Calculated properties

Calculations on CdZnTe2 (cadmium zinc telluride) in I-42d with HSE06 yield a calculated least direct gap of 1.88 eV.